DFT results

Within r2SCAN, cubic perovskite caesium calcium fluoride (Pm-3m) is found to have a 5p orbital population per Cs atom (occupied states) of 5.9, a centre of gravity of the occupied Cs 5p states with respect to the top of the valence band of -4.29 eV, a 2p orbital population per F atom (occupied states) of 5.8 and a centre of gravity of the occupied F 2p states with respect to the top of the valence band of -0.58 eV.
Within r2SCAN, V2Ni3Ge (P63/mmc) is found to have a V/N of 12.1 Å3/atom.
NdPdTl (P-62m) was studied in r2SCAN, where its interband ε2 at 0.5 eV equals 59, its interband ε2 at 0.75 eV equals 32, its interband ε2 at 1 eV equals 27, its interband ε2 at 1.25 eV equals 25, its interband ε2 at 1.5 eV equals 23 and its interband ε2 at 2 eV equals 21.
Within r2SCAN+rVV10 shifted to the HSE06 gap, Tl2CuBr4 (P4/mmm) is found to have a static refractive index n(0) of 2.17, an ε∞ of 4.69, a 589 nm refractive index of 1.59, an optical birefringence (λ → ∞) of 0.271, a Δn at 589 nm of 0.642 and a photon energy hν at the 1 per micron onset of direct absorption of 1.84 eV.
Y2Cu2In3 (C2/m) was studied in r2SCAN, where its interband ε2 at 0.5 eV equals 59, its interband ε2 at 0.75 eV equals 49, its interband ε2 at 1 eV equals 51, its interband ε2 at 1.25 eV equals 33, its interband ε2 at 1.5 eV equals 27 and its interband ε2 at 2 eV equals 18.
Within r2SCAN, ScHf4Ru5 (P4/mmm) is found to have an avg. Bader vol. (Sc) of 10.1 Å^3, an avg. Bader vol. (Hf) of 12.8 Å^3 and an avg. Bader vol. (Ru) of 21.3 Å^3.
Within r2SCAN+rVV10, C8H7BaNO5 (P-1) is found to have a band gap pressure coefficient of -90.8 meV/GPa, a calculated band gap volume deformation potential of 2.22 eV, a calculated direct band gap deformation potential ∂Eg,dir/∂ln V of 1.42 eV and a bulk modulus B of 24.4 GPa.
Within r2SCAN+rVV10, Rb2BaMgBr6 (P21/c) is found to have a magnitude of the Ba quadrupole coupling constant of 7.05 MHz, a highest pure quadrupole resonance frequency of barium of 3.53 MHz, a Vzz(Mg) of 0.20 ×10²¹ V/m², an EFG asymmetry (Mg) of 0.48, a magnitude of the Mg quadrupole coupling constant of 0.965 MHz and a highest pure quadrupole resonance frequency of magnesium of 0.278 MHz.
Within r2SCAN+rVV10, CaLa2InO (P4/mmm) is found to have a 5p orbital population per In atom (occupied states) of 2.6, a normalized first moment of the occupied In 5p projected density of states about EF of -1.45 eV, a 2p orbital population per O atom (occupied states) of 4.9 and a normalized first moment of the occupied O 2p projected density of states about EF of -5.57 eV.
Rb2Ag3Cl8 (P4/mmm) was studied in r2SCAN+rVV10, where its shortest Ag–Cl distance equals 2.44 angstrom and its shortest Rb–Cl distance equals 3.46 angstrom.
CsNa5Sb2 (Immm) was studied in r2SCAN+rVV10, where its 5p orbital population per Cs atom (occupied states) equals 6.0, its centre of gravity of the occupied Cs 5p states with respect to the top of the valence band equals -9.56 eV, its 5s orbital population per Sb atom (occupied states) equals 1.8, its centre of gravity of the occupied Sb 5s states with respect to the top of the valence band equals -7.75 eV, its 5p orbital population per Sb atom (occupied states) equals 4.7 and its centre of gravity of the occupied Sb 5p states with respect to the top of the valence band equals -0.81 eV.
CrTi6S12 (C2/m) was studied in r2SCAN, where its Fermi-level density of states equals 0.36 per eV per atom.